DFT results

diffusion of oxygen atoms along the Σ9 coincidence-site-lattice symmetric tilt boundary (221)[1-10] in fcc rhodium | DFT (PBEsol) (remark: the same calculation in r2SCAN missed its lab check) | relative stability of substitutional O (energy above the lowest-energy O state there): 0.53 eV | energy of interstitial O above the most favourable O configuration there: 0.00 eV